1. adsorbed CH3F on a bare monoclinic HfO2 (-111) surface, 0.76 intact molecules per nm²: r²SCAN+rVV10 min. d(F–Hf), adsorbate F to surface Hf 2.31 Å, largest change in C-F bond length on adsorption 0.049 Å, largest change in C-H bond length on adsorption -0.004 Å